Computed values

1. yttrium aluminum gallium selenide Y6AlGaSe4 [C2/m]: rMS-RPBEl (remark: doubtful: it includes the strain energy of another functional's geometry) energy of mixing from Y3GaSe2 and Y3AlSe2 in the Immm structure 1.483 meV/atom